According to PBE+D3(BJ), In substituting for Mg (site 2 of 3) in MgSnO2 (Pm) (1 in 6) has a net spin moment of the cell of 0.962 μB and a largest spin moment on one atom of 0.080 μB. According to EAM (force field), orthorhombic NiCu3 (#47) has a volume of 11.7 Å³ per atom.